1. 3C-silicon carbide, substitutional rhodium on the carbon site, net charge +1 e: r²SCAN distance between Rh and its 4 nearest Si neighbours 2.18 Å, stretching force constant between rhodium and each of its 4 nearest silicon atoms 17.1 eV/Å²